First-principles data

fluorinated bixbyite In2O3(111), with 3.4 bridging F per nm², recoil ejection of F from the surface, kick along the outward normal to the F atom, which has 3 F-In bonds to the surface and lies 0.32 Å below the highest atom, 1.78 nm² cell at 0 K
functional: r²SCAN
mean F-In bond length between it and the substrate before the kick: 2.32 Å
pre-kick Bader charge of the kicked F: -0.78 e
mean partial charge from Bader analysis on the indium attached to it before momentum transfer: 1.97 e

Ga on Hf's site near the interface of amorphous HfO2 on amorphous InGaZn4O7, 3.8 Å into the amorphous HfO2 from interface 1, at a site bonded to 7 O
functional: r²SCAN
remark: one site in one model; a metastable level in HSE06; includes a wider rearrangement of the stack; involves a charge at which the stack's own anions bond to each other; not converged with the cell's size; its depth differs with its charge; the same calculation in HSE06 missed its lab check
(+1/0) charge transition level above the VBM of amorphous InGaZn₄O₇: 0.82 eV

HfZrO4 (Pc), La on Hf's site, net spin 1 μB at charge 0 and 0 μB at charge -1
functional: HISS + one-dimensional multiphonon theory with HSE06 coupling
remark: the same atoms are lower as another defect; the host also self-traps holes; near or past the s-wave limit, so it only shows fast capture; such values missed their lab check badly, and real capture can be far faster
hole capture cross-section σ_p at 300 K via direct multiphonon emission, defect charge q = -1 before capture: 4.9e-13 cm²

vapor-phase oxidative addition (OA) step CuCl + HBr → CuHBrCl
functional: transition-state theory with Eckart tunneling on r2SCAN-D4//ωB97X-D3(BJ)
remark: the same calculation in ωB97M-V missed its lab check on rates; needs a change of spin, so may be far slower; may be far slower at low pressure; a path in another spin may be far faster
log10 k (k in cm³ molecule⁻¹ s⁻¹, 100 °C, triplet path, high-pressure limit): -34.4
log10 k (k in cm³ molecule⁻¹ s⁻¹, 200 °C, triplet path, high-pressure limit): -29.4
log10 k (k in cm³ molecule⁻¹ s⁻¹, 300 °C, triplet path, high-pressure limit): -26.2
log10 k (k in cm³ molecule⁻¹ s⁻¹, 400 °C, triplet path, high-pressure limit): -23.9